crystal, symmetry, case, functional, remark, result
Ni₆ZnTi, Cmmm, -, GGA-PBEsol, -, E_f -0.26 eV atom⁻¹
wurtzite SiC, -, "ε_[112̄0] = -0.5%, uniaxial", GGA-PBEsol, -, "energy relative to the unstrained structure 0.414 meV/atom; uniaxial stress (+ tensile, − compressive) -2.412 GPa"
Ba2Sr2Ag4SbAs3, Cm, -, GGA-PBEsol, doubtful: it relaxed to a cell whose proportions differ from the given one's by over 8%, E_f -0.79 eV atom⁻¹
ZnBeSe₂, R3m, "+3% uniaxial deformation along [0001], cell otherwise fixed", LC-ωPBE, -, computed minimum direct band gap 7.862 eV